Simulation summary

At the r2SCAN+rVV10 level, ZnC2H6 (P2_1/c) shows a calculated band gap of 4.6 eV. According to r2SCAN, CuAg2NaCl6 (P1) has a calculated band gap of 0.2 eV. According to r2SCAN, NiFeGe4 (I4/mcm) has a calculated band gap of 0.0 eV. According to HSE06, AgHg2PaBr6 (P-3m1) has a calculated band gap of 1.9 eV. At the r2SCAN level, V3SnC2 (P63/mmc) shows a calculated band gap of 0.0 eV. At the HSE06 level, PuSrF5 (C2/c) shows a calculated band gap of 3.4 eV. According to HSE06, Y3S2 (R-3m) has a calculated band gap of 0.0 eV. At the r2SCAN+U level, TbNiSO7H3 (Pnma) (remark: 4f levels left out) shows a calculated band gap of 4.4 eV. According to HSE06, CaSbCl6 (C2/m) has a calculated band gap of 0.9 eV. At the r2SCAN+U+rVV10 level, MoHg3F6 (C2/m) shows a calculated band gap of 0.0 eV. At the r2SCAN+rVV10 level, C14H14N4O2 (P21/c) shows a calculated band gap of 3.2 eV. At the HSE06 level, CuSr2AtO6 (C2/m) shows a calculated band gap of 0.0 eV. At the HSE06 level, CsRb3Tl2F6 (C2/m) shows a calculated band gap of 5.2 eV. According to HSE06, InCa2N2 (C2/m) has a calculated band gap of 0.0 eV. At the HSE06 level, C12H18BaN8O10 (C2) shows a calculated band gap of 4.2 eV. At the HSE06 level, SnRb2Cl4F2 (C2/m) shows a calculated band gap of 4.8 eV. At the HSE06 level, Bi2YO4At (P4/mmm) shows a calculated band gap of 1.2 eV. According to HSE06, B2 ErSb (remark: 4f levels left out) has a calculated band gap of 0.0 eV. At the HSE06 level, V2Li2O5F2 (Cc) shows a calculated band gap of 3.5 eV. According to HSE06, M'-type TaDyO4 (remark: 4f levels left out) has a calculated band gap of 5.7 eV. According to HSE06, SnCdRb2Cl6 (R-3) has a calculated band gap of 3.0 eV. At the HSE06 level, AuCsP (Cmce) shows a calculated band gap of 1.4 eV. According to r2SCAN, FeVGe (C2/m) has a calculated band gap of 0.0 eV. At the HSE06 level, hexagonal ScMnO3 shows a calculated band gap of 2.7 eV.